First-principles data

NiCo$_3$Mn$_4$ (space group I4/mmm) by HSE → net moment 2.42 μB per atom
Zn$_6$FeIr (space group Pmm2) by r²SCAN (remark: not the ground state) → net moment 0.30 μB per atom
Fe$_2$Sr$_3$O$_4$Cl$_2$ (space group I4/mmm) by HSEsol → net moment 0.73 μB per atom
Ga$_3$Fe$_4$Si (space group Im-3m) by MS2 → net moment 0.65 μB per atom
SnMn$_4$C$_2$As (space group P-6m2) by r²SCAN (remark: not the ground state) → net moment 1.26 μB per atom
MnIn$_3$Cd$_2$S$_8$ (space group R-3m), on the lattice of Mg2In3MnS8 by HSE → net moment 0.29 μB per atom
NiPt$_2$ (space group Cmcm), on the lattice of Ir2Ni by AM05 → net moment 0.37 μB per atom
MoV$_2$SrO$_8$ (space group C2/m) by HSE → net moment 0.17 μB per atom